Computed values

Task: estimate the PBEsol (partly with r2SCAN force constants) + T-matrix and Boltzmann transport result for Zn on In's site in zinc-blende InAs (F-43m) (charge -1, no free-carrier scattering, 1e20 defects/cm³) (remark: the same calculation in r2SCAN missed its lab check on dopants that give free carriers; the defect's scattering is probably a little low; the change in the bonds probably reaches beyond the atoms calculated; the host's gap nearly or wholly closes in this functional).
Answer: LTC at 300 K with a 20 nm boundary MFP 2.94 W m-1 K-1, LTC at 300 K with a 100 nm boundary MFP 6.08 W m-1 K-1 and LTC at 300 K with a 1000 nm boundary MFP 11.7 W m-1 K-1

Q: What does optB88-vdW on rev-vdW-DF2 geometries give for an ordered monolayer of the sulfonic acid C8H18O3S (R-SO3H → RSO3* + ½ H2, R = octyl) on pristine Ru(0001) (remark: not checked against measurements; a small difference, which magnifies errors)?
A: The energy change per molecule added on taking the packing density from 3.17 to 3.97 per nm² (negative if energy is released) is -3.2 eV and the energy change per molecule added on taking the packing density from 3.97 to 4.54 per nm² (negative if energy is released) is -3.1 eV.

Q: What does r2SCAN+rVV10 give for (Y, Ta)-codoped t-Hf₀.₅Zr₀.₅O₂ (P42/nmc) with dopants on 12.5% and 12.5% of cation sites, respectively (zero stress, one Hf₁₂Zr₁₂Y₄Ta₄O₆₄ special quasirandom structure (SQS))?
A: The mean Z* of Y is 4.02 e, the mean Z* of Hf is 5.32 e, the mean Z* of Zr is 5.41 e, the mean Z* of Ta is 6.03 e and the mean Z* of O is -2.64 e.

Task: estimate the DFT-r2SCAN result for a Zn atom (bonded to 5 O; to 4 O without the defect; 3.83 Å from the defect) at an O vacancy holding two H (charge 0; as two H on metals; the missing O was bonded to 1 Ga and 2 Zn; nearest metals Zn at 1.5 Å, Zn at 2.7 Å, Zn at 2.8 Å, Zn at 3.5 Å and Ga at 3.5 Å) in am-InGaZnO₄ (remark: such values missed their lab check; a learned potential made the glass; the structure isn't a minimum in HSE06; includes a lasting rearrangement of the glass; the sign means little, as η is near 1).
Answer: ⁶⁷Zn C_Q -26.6 MHz and quadrupolar asymmetry parameter ηQ 0.95

Q: What does r2SCAN + transition-state theory with r2SCAN vibrations give for HfAl (Cmcm) (0.2 at.% excess Hf) (remark: this method missed its lab check on diffusion in compounds; a lower path may exist)?
A: The activation energy for net-transport (non-tracer) diffusion of Hf along the c axis at 300 °C is 2.31 eV, the log10 D_Hf (cm²/s) at 100 °C, ∥ c, net transport, not tracer is -37.0, the log10 D_Hf (cm²/s) at 300 °C, ∥ c, net transport, not tracer is -26.1, the log10 D_Hf (cm²/s) at 400 °C, ∥ c, net transport, not tracer is -23.1, the Arrhenius pre-exponential term for net Hf transport diffusivity along [001], not tracer diffusivity is 1e-06 cm²/s and the Va of D_Hf parallel to the c-axis (net-transport diffusivity, not tracer) is 0.54 atomic volumes.

Task: estimate the r2SCAN on HSE06 geometries result for a silicon–oxygen divacancy in low quartz (SiO₂) (charge -1, spin 1/2, about C1 symmetry, nucleus: O with 2 Si at 1.67 Å, part of the defect, 2.77 Å from the atom with the most spin) (remark: in a test radical the isotropic part was over 25% off the all-electron value).
Answer: ¹⁷O Fermi contact term 1.48 MHz and ¹⁷O anisotropic hfi parameter (A∥ − a)/2 -0.20 MHz

Q: What does DFT-HSE06 give for substitutional Hf on the Zn site in MgZnO₂ (magnesium zinc oxide) (Pmc2₁, #26) (alloy with an ordered atomic arrangement) (remark: this charge state isn't settled)?
A: The minimum Hf–O interatomic distance in charge state +2 is 1.96 Å and the off-centre displacement of the Hf atom at charge +2 is 0.11 Å.

Task: estimate the HSE06 band edges on the r2SCAN+rVV10 line-up result for a short-circuited Cu(111)/ZrO₂(001)/Cu(111) capacitor with a polar Pca2_1 film (8 cation layers thick, fcc Cu strained to match the film, abrupt interfaces, single domain, polarization referenced to cubic fluorite) (remark: this method missed its lab check).
Answer: Φn (P pointing away from the interface) 2.38 eV, n-type Schottky barrier with polarisation pointing towards the interface 2.71 eV, Schottky barrier for holes ΦBp (P away from the contact) 3.17 eV and p-type Schottky barrier with polarisation pointing towards the interface 2.84 eV

Q: What does transition-state theory on ωB97M-V//PBE0-D3(BJ) give for the gas-phase reaction WCp2H2 + NH3 → WCp2H(NH2) + H2 (remark: not checked against measurements; the barrier from the reactants' complex may be much higher)?
A: The log10 of the rate per molecule in s⁻¹ at a co-reactant partial pressure of 100 Pa and 200 °C is -25.9, the log10 of the rate per molecule in s⁻¹ at a co-reactant partial pressure of 100 Pa and 300 °C is -20.8 and the log10 of the rate per molecule in s⁻¹ at a co-reactant partial pressure of 100 Pa and 400 °C is -17.2.

Q: What does r2SCAN-D4//ωB97X-D3(BJ) give for the gas-phase dissociation InMe2Cl → InMeCl + CH3 (remark: not checked against measurements)?
A: The BDE(0 K) is 2.37 eV.

Task: estimate the LAK result for Os₄BaSb₁₂ skutterudite (r2SCAN-relaxed structure).
Answer: average carrier speed at the Fermi level 2.60 ×10⁵ m/s

Task: estimate the RPBE at r2SCAN's lattice result for the Al vacancy next to substitutional N on the O site in theta-Al₂O₃ (C2/m, #12) (+3 charge state, 3-fold coordinated O site, Cs symmetry).
Answer: mean N–O distance (defect N to 3 O neighbours) 1.350 Å

Task: estimate the LC-ωPBE-D3(BJ)/SMD//B3LYP-D4 result for the splitting of YF₂(H₂O)-OY(OH)₂(H₂O) (Y₂O₃ model cluster) at the Y–O bond by H₂O₂ (its O–O bond remaining unbroken) under aqueous conditions (explicit solvation by 3 further H2O, 1 mol dm⁻³ etchant, mechanism in which the metal first coordinates the new ligand) (remark: this method missed its lab check; the change with temperature is unreliable; the metal has fewer neighbors than in many solids, so may react far more easily than its film; the metal may hold too few waters; ωB97M-V's barriers on metals are below measured ones; forms with a further bridge, which can be much lower, were left out).
Answer: log10 k (Eyring, per bond, k in s⁻¹, 80 °C, 1 M etchant) 7.0

Q: What does r2SCAN-D4/SMD//B3LYP-D4 give for the breaking of the Si-O bond in a cluster model of SiO₂, Si(OSiH₃)₃-OH, on reaction with H₂SO₄ in the aqueous phase (extra explicit H2O: 3, etchant: 1 mol/L, preassociated, mechanism: associative) (remark: this method missed its lab check; the change with temperature is unreliable)?
A: The lg(k/s⁻¹) per bond from Eyring theory at 80 °C and c(preassociated etchant) = 1 mol/L is -0.3 and the lg(k/s⁻¹) per bond from Eyring theory at 160 °C and c(preassociated etchant) = 1 mol/L is 0.2.

Q: What does LAK on r2SCAN geometries give for an O atom (bonded to 4 In; 3.86 Å from the defect) at interstitial H (charge -1; as a hydroxyl; nearest metals Zn at 2.4 Å, Zn at 2.5 Å, In at 2.7 Å, Zn at 2.9 Å and Zn at 3.3 Å) in amorphous oxide with a metal composition of In:Ga:Zn = 5:1:6 (remark: such values missed their lab check; a learned potential made the glass; it may ionize in a larger cell; metals trap two of the electrons, and in HSE06 such forms are almost never as stable as charge +1)?
A: The oxygen-17 quadrupolar coupling C_Q is 2.75 MHz.

Task: estimate the DFT-PBEsol result for a freestanding nanowire (growth direction [0001], diameter 0.85 nm) of Co (P6₃/mmc, #194) (longitudinal transport at 300 K, 22 atoms per period, from projections onto atom-centered spheres) (remark: a lower magnetic state may have been missed).
Answer: relative contribution of under-coordinated atoms to the ballistic conductance 82.0 %

Q: What does DFT-r2SCAN give for an In atom (bonded to 6 O; 3.24 Å from the defect) at interstitial H (charge +1; as a hydroxyl; nearest metals In at 2.7 Å, Ga at 2.7 Å, In at 2.8 Å, In at 2.8 Å and Ga at 3.2 Å) in amorphous oxide with a metal composition of In:Ga:Zn = 4:2:3 (remark: not checked against measurements; a learned potential made the glass; without the cell's charged background, about 0.2 eV higher per unit of positive charge; with the core hole its sign may differ)?
A: The In 1s binding energy shift without final-state effects, relative to the In average in the defect-free film is 0.26 eV and the In 1s BE shift (initial state only, same atom, defective minus pristine) is 0.01 eV.

Q: What does DFT-r2SCAN give for an In atom (bonded to 5 O; 3.55 Å from the defect) at an O vacancy holding one H (charge -1; as H on metal; the missing O was bonded to 3 In and 1 Zn; nearest metals Ga at 1.6 Å, In at 1.7 Å, In at 2.4 Å, Zn at 3.0 Å and In at 3.6 Å) in amorphous oxide with a metal composition of In:Ga:Zn = 2:1:1 (remark: such values missed their lab check, which had only other elements; a learned potential made the glass; metals trap two of the electrons, and in HSE06 such forms are almost never as stable as charge +1)?
A: The C_Q (e²qQ/h) of ¹¹⁵In is -134 MHz and the quadrupolar asymmetry parameter ηQ is 0.74.

Q: What does r2SCAN+rVV10 give for the reaction C2H5* → H* + C2H4(g) (β-hydride elimination; the group's β H atom goes to the Si atom that bore the alkyl) at the two atoms of one dimer (Si-C2H5 and Si-H) on otherwise H-covered Si(001)-2×1 (2.36 nm² cell)?
A: The formed H-Si bond length in the final state (FS) is 1.49 Å.

Q: What does r2SCAN + harmonic transition-state theory give for P migration by the interstitial mechanism in CuAl2 (I4/mcm) (in the fastest direction, along [001], under 1 bar each of PH3 and H2, as if the solution stayed dilute and no compound formed) (remark: not checked against measurements)?
A: The log₁₀[Φ/(atoms m⁻¹ s⁻¹)] at 100 °C is 2.7, the log₁₀[Φ/(atoms m⁻¹ s⁻¹)] at 400 °C is 11.8 and the log₁₀[Φ/(atoms m⁻¹ s⁻¹)] at 800 °C is 16.2.

Q: What does PBEsol (partly with r2SCAN force constants) + T-matrix and Boltzmann transport give for substitutional O on the C site in 4H-SiC (4H, hexagonal C site, charge state +1, 1 unpaired electron, defect concentration 1×10²⁰ cm⁻³, free-carrier scattering neglected) (remark: the same calculation in r2SCAN missed its lab check on dopants that give free carriers; the defect's scattering is probably a little low; leaves out scattering by the defect's spin or reorientation; from a small supercell, whose images affect the defect strongly)?
A: The ⟨τph-def⁻¹⟩ at 2 THz is 0.54 ns⁻¹, the ⟨τph-def⁻¹⟩ at 3 THz is 3.9 ns⁻¹, the ⟨τph-def⁻¹⟩ at 4 THz is 23 ns⁻¹, the ⟨τph-def⁻¹⟩ at 6 THz is 140 ns⁻¹, the ⟨τph-def⁻¹⟩ at 8 THz is 110 ns⁻¹ and the ⟨τph-def⁻¹⟩ at 12 THz is 97 ns⁻¹.

Task: estimate the rev-vdW-DF2 result for hexafluoroacetylacetone (enol) adsorbed on bare θ-TaN(0001), ending in Ta (coverage 1.12 per nm², reacted: split into C5HO2F6 (on Ta) and H (on Ta), 1 O-H bond opened) (remark: the same calculation in r2SCAN+rVV10 missed its lab check; the surface is metastable, as it has a lower form; other products may be lower).
Answer: energy change on reactive adsorption of the gas-phase molecule (negative if exothermic) -6.40 eV

Q: What does r2SCAN ΔSCF give for In on Sn's site in alpha-SnO (P4/nmm) (charge -1, atom: O with 3 Sn at 2.17 to 2.19 Å and 1 In at 2.39 Å, 2.4 Å from the defect) (remark: such values missed their lab check)?
A: The binding-energy shift of the O 1s photoemission peak from its position in the defect-free material is -0.38 eV, the initial-state contribution to the O 1s core-level shift relative to the perfect crystal is -0.40 eV and the final-state contribution to the O 1s core-level shift relative to the perfect crystal is 0.02 eV.

Q: What does TASK on r2SCAN geometries give for 4H-SiC (P63mc) with a substitutional Ga concentration of 1.3×10²¹/cm³ (2.78% of C lattice sites) (neutral dopants periodically arranged on hexagonal sites (4 Si neighbors, symmetry 3m), undoped lattice constants from r2SCAN, SOC omitted) (remark: not checked against measurements; another form is close in energy, and other methods may prefer it; the valence band edge is ill-defined)?
A: The theoretical mean energy of the lowest minority-spin impurity band in the gap (above the valence band edge) is 0.70 eV, the theoretical bottom of the lowest minority-spin impurity band in the gap (above the valence band edge) is 0.56 eV, the theoretical top of the lowest minority-spin impurity band in the gap (above the valence band edge) is 0.79 eV, the filling fraction of the lowest-lying minority-spin impurity band within the gap is 100 %, the share on Ga of the lowest minority-spin impurity band in the gap is 32 % and the contribution of the neighbors of Ga to the lowest minority-spin impurity band in the gap is 27 %.